monoclinic ScIrO4 in No. 14, (010) surface, slab thickness = 7.6 Å / HSE06 hybrid DFT (remark: doubtful: it includes the strain energy of another functional's geometry) / specific surface energy 1.5 J/m^2